DFT results

Within r2SCAN meta-GGA, a (10-2)-oriented Ca16Si14BAsN32 surface [P2] (remark: may be polar) is found to have a γ_surf of 1.56 J/m².
Within r2SCAN meta-GGA, the (110) surface of SrSm2Se4 [I-42d] is found to have a γ_surf of 0.66 J/m².
NbO5P [Pna21] was studied in r2SCAN meta-GGA (remark: without LO-TO splitting), where its top zone-centre optical mode equals 1153 cm-1.
Within DFT (PBEsol), the (101) surface of NbV3O [P4/mmm] (remark: perhaps lowered by a distortion) is found to have a γ_surf of 2.98 J/m².